Computed values

ScNi2Cd in Fm-3m, on the lattice of ScPd2Cd by WC -> average DOS within approximately ±0.2 eV of the Fermi level 0.785 states/eV per atom, avg. Fermi velocity vF 4.517 10⁵ m/s, maximum site-projected spin moment 0.000 μB
magnesium potassium phosphate in P2_1/c by DFT-r2SCAN -> static dielectric constant 6
TiTe3 in P4/mmm by MACE-MPA-0 (machine-learned potential) -> lowest optical phonon frequency at Γ (imaginary shown as negative) 39.07 1/cm
Sr2Zn3Al in P-6m2, +2% biaxial strain in the (11-20) plane by DFT-PBEsol (remark: doubtful) -> E(ε) − E(0) 4.673 meV/atom
B19 NbPt by HSEsol -> calculated electronic band gap 0.0 eV [observed: NbPt (phase not stated): band gap = 0 eV (a metal, no gap)]
NbTaSi3C5 in P3m1 by vdW-DF-C09 (remark: doubtful: it includes the strain energy of another functional's geometry) -> E_f 0.0 eV/atom
VWAl in P3m1 by MACE-MPA-0 (machine-learned potential) -> E_f -0.1 eV/atom
RbKAuAs in P2_1/m by DFT-HSE06 (remark: doubtful) -> orientationally averaged effective hole mass (harmonic average) 1.716 m₀
SnGe3O8 in C2/m, +2% axial strain in the [100] direction by DFT-r2SCAN -> V/N 10 Å^3/atom
HfTi2SiC4 in P3m1 by PET-OMAD-S (machine-learned potential) -> V/N 13 Å^3/atom
C12H20CoN2O12 in C2/m, at a pressure of 1 GPa by rVV10 -> maximum site-projected spin moment 2.610 μB
Mg2Hg2ZnTe5 in I-4m2 by DFT-PBEsol -> V/N 33 Å^3/atom
K2FeSe2O6 in R-3m by DFT-r2SCAN -> lowest optical phonon frequency at Γ (imaginary shown as negative) -598.8 1/cm
Pd3TeSSe4 in P3m1 by MVS -> average DOS within approximately ±0.2 eV of the Fermi level 0.418 states/eV per atom
RbLaSe2 in R-3m, keeping the RbLaS2 lattice by DFT-HSE06 -> K0 54 GPa
TaCu2 in Fd-3m, +0.8% biaxial strain in the (110) plane by MACE-MPA-0 (machine-learned potential) -> E(ε) − E(0) 1.350 meV/atom, average in-plane stress (σxx + σyy)/2 (tensile > 0) 1.966 GPa
Na2InBiI6 in R3, +1% biaxial strain in the (0001) plane by DFT (LDA) -> orientationally averaged effective hole mass (harmonic average) 0.535 m₀
Sn2GeSi in I-42d by DFT-PBEsol -> E_f 0.1 eV/atom
Zn2AgS4 in Fd-3m, keeping the Co2AgS4 lattice by DFT-r2SCAN -> average DOS within approximately ±0.4 eV of the Fermi level 0.670 states/eV per atom
K2Tl3 in I4/mmm by DFT-r2SCAN -> V/N 39 Å^3/atom
Pt5CdSi in P4/mmm by DFT-r2SCAN -> E_f -0.5 eV/atom
Ca2Ni3As in R-3m by PBEsol+DMFT -> largest long-lived d-shell local moment in the paramagnetic state 0.071 μB, max. instantaneous d moment 0.940 μB, quasi-particle mass in units of the bare band mass 1.261
Al6VCrMn8 in I4/mmm by DFT-PBEsol (remark: doubtful) -> density ρ 6.083 g/cc, average nearest-neighbor distance ⟨dNN⟩ 2.485 Å, unit-cell parameter a 4.014 Å, lattice constant c 23.86 Å, average distance from the Al site to its first coordination shell 2.650 Å
YGaO3 in Pm-3m by DFT-r2SCAN -> calculated direct band gap 3.991 eV
Nb3WCo2Si4 in C2 by DFT-HSE06 -> E_f -0.5 eV/atom
K2Pb2AsP in R3m by r2SCAN+rVV10 -> orientationally averaged effective hole mass (harmonic average) 0.459 m₀
Mn4Pd3Ni in I4/mmm, keeping the Mn4Co3Ni lattice by rVV10 -> average DOS within approximately ±0.2 eV of the Fermi level 0.832 states/eV per atom, spin polarization ratio near the Fermi energy -38.38 %, maximum site-projected spin moment 3.494 μB, MAE (positive for easy axis) 0.007 meV/atom, magneto-crystalline anisotropy energy (MAE) per volume (positive values favour an easy axis) 0.098 MJ/m³, orbital magnetic moment μL of the most magnetic species 0.016 μB
Pb2SnHg2S5 in R3m by DFT-r2SCAN -> V/N 24 Å^3/atom
BaHfP2 in P4/nmm, on the lattice of BaTiP2 by DFT-r2SCAN -> average DOS within approximately ±0.2 eV of the Fermi level 0.065 states/eV per atom
CH3N3O2S in P-1 by r2SCAN+rVV10 (remark: doubtful) -> orientationally averaged effective hole mass (harmonic average) 4.473 m₀
Nb3Cr3Ge2 in R32 by DFT-r2SCAN -> density ρ 8.346 g/cc, average nearest-neighbor distance ⟨dNN⟩ 2.495 Å, unit-cell parameter a 6.881 Å, lattice constant c 8.442 Å, average of the 14 shortest interatomic distances from the Nb site 2.834 Å
copper indium ditelluride in Pm by rev-vdW-DF2 (remark: without LO-TO splitting) -> highest optical phonon frequency at Γ 186 1/cm